Relaxed structures from a DFT study of As on Zn's site in MgZn3Se4 (P-43m)

They can include metastable forms and reference structures, such as a clean host or a free molecule. Learned potentials proposed many of the starting structures, and made any amorphous part.

A periodic cell (AsMg6Se24Zn17, charge +2, net moment 1 μB), relaxed in DD-RSH-CAM:
48
Lattice="-5.7376 -5.7376 5.7376 -5.7376 5.7376 5.7376 -5.7376 0 -11.4751" pbc="T T T"
Se -7.216 1.456 -7.199
Zn -8.549 -2.788 -5.803
Mg -5.669 -0.027 -5.707
Zn -8.658 2.954 -5.683
Se -9.992 -4.285 -4.29
Se -7.178 -1.463 -4.287
Se -10.014 1.457 -4.291
As -11.473 -2.873 -2.873
Zn -2.868 -0.024 -2.872
Zn -8.535 0.057 -2.945
Zn -11.471 2.871 -2.874
Zn -5.734 2.861 -2.831
Se -7.173 -4.27 -1.468
Se -9.997 -1.463 -1.465
Se -4.271 -1.463 -1.462
Se -7.21 1.449 -1.451
Se -12.928 1.456 -1.457
Se -10.019 4.255 -1.459
Mg -11.512 0.029 0.044
Mg -5.737 -0.014 -0.016
Mg -0.066 -0.028 -0.041
Zn -8.601 2.859 0.016
Zn -8.544 -2.961 0.067
Se -7.203 -1.455 1.442
Se -10.025 -4.273 1.484
Se -12.932 -1.459 1.479
Se -10.002 1.44 1.452
Se -4.3 1.466 1.461
Se -7.203 4.273 1.458
Zn -5.739 -2.876 2.824
Zn -2.922 -0.059 2.758
Zn -8.606 -0.017 2.866
Zn -11.432 2.862 2.864
Zn -5.779 2.859 2.867
Zn -14.287 -0.055 2.966
Se -7.186 -4.272 4.246
Se -10.01 -1.454 4.29
Se -4.276 -1.459 4.251
Se -7.207 1.437 4.281
Se -4.293 4.275 4.277
Zn -8.67 -2.962 5.661
Mg -11.478 -0.013 5.749
Mg -5.696 0.026 5.688
Zn -8.609 2.857 5.713
Se -7.213 -1.467 7.197
Se -10 1.449 7.181
Se -7.188 4.252 7.187
Zn -8.673 0.057 8.674

A periodic cell (AsMg6Se24Zn17, charge +1), relaxed in DD-RSH-CAM:
48
Lattice="-5.7376 -5.7376 5.7376 -5.7376 5.7376 5.7376 -5.7376 0 -11.4751" pbc="T T T"
Se -7.282 1.401 -7.134
Zn -8.57 -2.822 -5.766
Mg -5.709 -0.016 -5.697
Zn -8.664 2.917 -5.689
Se -9.962 -4.331 -4.32
Se -7.197 -1.457 -4.262
Se -10.035 1.466 -4.259
As -11.487 -2.86 -2.853
Zn -2.88 -0.005 -2.862
Zn -8.557 0.06 -2.894
Zn -11.485 2.886 -2.858
Zn -5.724 -2.86 -2.848
Se -7.195 -4.264 -1.452
Se -12.933 1.465 -1.456
Se -10.025 4.281 -1.452
Se -9.944 -1.39 -1.391
Se -4.284 -1.445 -1.445
Se -7.194 1.485 -1.447
Mg -11.497 0.043 0.046
Mg -5.748 0.009 0.002
Mg -0.054 -0.017 -0.02
Zn -8.609 2.88 0.012
Zn -8.558 -2.896 0.062
Se -10.019 -4.265 1.475
Se -12.933 -1.462 1.464
Se -1.472 -1.459 1.472
Se -7.196 -1.433 1.479
Se -10.014 1.48 1.471
Se -4.3 1.474 1.47
Se -7.209 4.292 1.464
Zn -2.937 -0.042 2.827
Zn -11.468 -2.858 2.883
Zn -5.76 -2.864 2.87
Zn -14.301 -0.037 2.927
Zn -8.611 0.02 2.877
Zn -5.769 2.878 2.868
Se -7.213 -4.267 4.277
Se -4.301 -1.466 4.293
Se -10.03 -1.43 4.275
Se -7.211 1.476 4.289
Se -4.299 4.282 4.283
Zn -8.673 -2.9 5.69
Mg -5.731 0.038 5.717
Zn -8.62 2.877 5.741
Mg -11.483 0.008 5.753
Se -7.282 -1.401 7.154
Se -10.032 1.48 7.202
Zn -8.67 0.056 8.653

A periodic cell (AsMg6Se24Zn17, net moment 1 μB), relaxed in DD-RSH-CAM with forces of up to 0.21 eV/Å left:
48
Lattice="-5.7376 -5.7376 5.7376 -5.7376 5.7376 5.7376 -5.7376 0 -11.4751" pbc="T T T"
Se -7.419 1.339 -7.109
Zn -8.573 -2.799 -5.78
Mg -5.741 0.031 -5.758
Zn -8.711 2.919 -5.726
Se -9.906 -4.367 -4.376
Se -7.18 -1.444 -4.276
Se -10.076 1.484 -4.272
Se -12.933 -1.498 -4.208
Zn -5.738 -2.855 -2.856
Zn -2.895 0.01 -2.874
Zn -8.552 0.101 -2.94
Zn -11.505 2.892 -2.858
As -11.118 -3.229 -2.478
Se -7.21 -4.265 -1.466
Se -4.299 -1.436 -1.452
Se -12.961 1.475 -1.482
Se -7.185 1.524 -1.478
Se -10.025 4.302 -1.477
Se -9.859 -1.293 -1.372
Zn -8.548 -2.837 0.042
Mg -5.771 0.027 -0.013
Mg -0.08 0.011 -0.015
Mg -11.506 0.055 -0.002
Zn -8.622 2.894 -0.006
Se -10.01 -4.255 1.432
Se -12.908 -1.491 1.416
Se -4.326 1.491 1.438
Se -7.17 -1.426 1.505
Se -1.502 -1.439 1.477
Se -10.027 1.489 1.458
Se -7.218 4.297 1.46
Zn -3.014 -0.042 2.826
Zn -5.768 -2.89 2.904
Zn -11.434 -2.845 2.856
Zn -14.282 -0.052 2.864
Zn -8.615 0.035 2.875
Zn -5.765 2.879 2.874
Se -7.265 -4.257 4.293
Se -4.355 -1.467 4.315
Se -10.025 -1.421 4.275
Se -7.213 1.482 4.295
Mg -11.489 0.018 5.742
Zn -8.633 2.882 5.742
Zn -8.613 -2.793 5.777
Mg -5.825 -0.019 5.794
Se -10.046 1.483 7.204
Zn -8.618 -0.01 8.558
Se -10.068 -1.416 10.006

A periodic cell (AsMg6Se24Zn17, charge -1), relaxed in DD-RSH-CAM with forces of up to 0.12 eV/Å left:
48
Lattice="-5.7376 -5.7376 5.7376 -5.7376 5.7376 5.7376 -5.7376 0 -11.4751" pbc="T T T"
Se -7.358 1.303 -7.114
Zn -8.676 2.902 -5.798
Zn -8.612 -2.801 -5.748
Mg -5.72 -0.001 -5.736
Se -9.861 -4.39 -4.291
Se -7.192 -1.443 -4.265
Se -10.066 1.521 -4.313
Se -4.279 1.392 -4.205
Zn -8.525 0.177 -2.963
Zn -11.494 2.899 -2.855
Zn -5.726 -2.811 -2.835
Zn -2.836 -0.006 -2.794
As -10.961 -3.216 -2.316
Se -12.98 1.509 -1.474
Se -7.131 1.558 -1.467
Se -9.986 4.291 -1.48
Se -4.313 -1.406 -1.397
Se -9.723 -1.092 -1.282
Zn -9.141 -3.403 -0.538
Mg -11.481 0.118 -0.005
Zn -8.605 2.881 0.004
Mg -5.858 -0.019 0.077
Se -12.845 -1.537 1.338
Se -7.312 -1.53 1.419
Se -4.339 1.489 1.444
Se -1.498 -1.434 1.479
Se -10.013 1.527 1.497
Se -7.204 4.3 1.481
Zn -14.187 -0.136 2.813
Zn -8.544 -0.001 2.826
Zn -3.005 -0.025 2.836
Zn -11.395 -2.818 2.864
Zn -5.85 -2.764 2.879
Zn -5.744 2.891 2.897
Se -12.868 1.386 4.225
Se -7.234 -4.226 4.333
Se -10.021 -1.38 4.273
Se -4.362 -1.436 4.337
Se -7.225 1.511 4.288
Mg -5.791 -5.686 5.775
Zn -8.638 -2.764 5.779
Mg -11.455 0.023 5.797
Mg -5.861 0.004 5.799
Zn -8.648 2.882 5.755
Se -7.263 -1.439 7.234
Se -10.083 1.551 7.245
Zn -8.633 0.033 8.53
Se -10.062 -1.374 10.019

A periodic cell (AsMg6Se24Zn17, charge -2, net moment 1 μB), relaxed in DD-RSH-CAM:
48
Lattice="-5.7376 -5.7376 5.7376 -5.7376 5.7376 5.7376 -5.7376 0 -11.4751" pbc="T T T"
Se -7.382 1.328 -7.219
Se -10.049 -1.497 -7.131
Mg -5.751 0.075 -5.809
Zn -8.649 2.848 -5.833
Mg -11.45 -5.689 -5.672
Zn -8.626 -2.954 -5.708
Se -7.162 -1.454 -4.353
Se -10.092 1.511 -4.335
Se -10.042 -4.234 -4.23
Se -4.286 1.363 -4.173
Zn -8.444 0.225 -3.081
Zn -5.756 -2.83 -2.877
Zn -11.506 2.898 -2.855
Zn -2.874 -0.054 -2.77
As -11.091 -2.582 -1.681
Se -12.94 1.442 -1.5
Se -7.092 1.643 -1.517
Se -10.006 4.318 -1.504
Se -4.352 -1.462 -1.385
Se -9.247 -0.873 -1.103
Zn -9.087 -3.335 -0.462
Mg -11.419 -0.072 -0.159
Mg -5.944 -0.045 0.023
Zn -8.653 2.865 -0.029
Se -12.908 -1.493 1.343
Se -1.501 -1.456 1.447
Se -4.385 1.438 1.405
Se -7.256 -1.563 1.52
Se -10.069 1.485 1.456
Se -7.241 4.268 1.476
Zn -14.333 -0.02 2.698
Zn -11.376 -2.738 2.813
Zn -3.016 -0.055 2.821
Zn -8.558 0.023 2.812
Zn -5.807 -2.837 2.949
Zn -5.745 2.867 2.876
Se -12.915 1.375 4.193
Se -7.242 -4.302 4.346
Se -10.006 -1.359 4.282
Se -7.217 1.488 4.295
Zn -8.649 -2.818 5.763
Mg -5.841 -0.064 5.778
Mg -11.51 0.011 5.778
Zn -8.66 2.845 5.769
Se -7.223 -1.538 7.212
Se -10.078 1.478 7.247
Zn -8.585 -0.046 8.512
Se -10.058 -1.413 9.992

A periodic cell (AsMg6Se24Zn17, charge -3), relaxed in DD-RSH-CAM:
48
Lattice="-5.7376 -5.7376 5.7376 -5.7376 5.7376 5.7376 -5.7376 0 -11.4751" pbc="T T T"
Se -7.279 1.438 -7.322
Mg -5.782 0.103 -5.852
Zn -8.554 2.886 -5.881
Zn -8.632 -3.016 -5.753
Mg -11.437 5.696 -5.698
Se -7.173 -1.472 -4.424
Se -10.082 1.547 -4.436
Se -10.082 -4.271 -4.307
Se -12.952 -1.596 -4.251
Se -4.346 1.264 -4.094
Zn -8.338 0.361 -3.222
Zn -5.826 -2.871 -2.884
Zn -11.497 2.859 -2.877
Zn -2.931 -0.125 -2.701
Se -7.242 -4.312 -1.457
As -10.717 -2.312 -1.536
Se -12.893 1.391 -1.504
Se -7.026 1.817 -1.541
Se -10.054 4.306 -1.496
Se -4.426 -1.528 -1.346
Se -8.977 -0.575 -1.179
Mg -11.373 -0.237 -0.178
Zn -8.965 -3.101 -0.085
Mg -6.18 -0.108 -0.104
Zn -8.692 2.85 -0.039
Se -12.994 -1.406 1.416
Se -4.469 1.323 1.352
Se -1.526 -1.484 1.455
Se -10.107 1.454 1.453
Se -7.28 4.247 1.499
Se -7.335 -1.636 1.558
Zn -11.335 -2.646 2.724
Zn -8.603 0.042 2.834
Zn -14.411 0.056 2.773
Zn -5.745 2.815 2.828
Zn -2.987 -0.004 2.862
Zn -5.83 -2.918 2.963
Se -4.321 4.278 4.195
Se -4.321 -1.522 4.3
Se -9.987 -1.36 4.308
Se -7.216 1.466 4.303
Se -7.268 -4.36 4.376
Zn -8.685 -2.875 5.809
Mg -5.835 -0.116 5.785
Mg -11.559 -0.017 5.759
Zn -8.688 2.81 5.789
Se -10.095 1.418 7.253
Zn -8.55 -0.075 8.515
